Computed values

Task: estimate the PBEsol result for the (110) surface of Ni (space group Fm-3m) (3.7 Å film).
Answer: N(E) within ~0.2 eV of E$_{F}$ 1.858 states/eV per atom, spin polarization around the Fermi energy -82.19 % and largest atomic spin magnetic moment 0.792 μB